Compound & Symmetry & System & Method & Surface energy [J/m²] \\
\hline
orthorhombic HfSi2Ta3 & Fmm2 & (111)-oriented surface & r2SCAN & 2.61 \\
monoclinic BiO2Rb & C2/c & (010)-oriented surface & r2SCAN & 0.18 \\